Simulation summary

Formula  System  Functional  Remark  O 1s binding energy relative to the average for oxygen in the defect-free film [eV]
amorphous InGaZnO4 with a low mass density of 4.75 g cm⁻³  O atom (neighbours Ga at 1.87 Å (which has 4 O), In at 2.09 Å (6 O), In at 2.12 Å (5 O)), defect-free, melt-quenched sample 5  r²SCAN ΔSCF  not checked against measurements; a learned potential made the glass  -0.44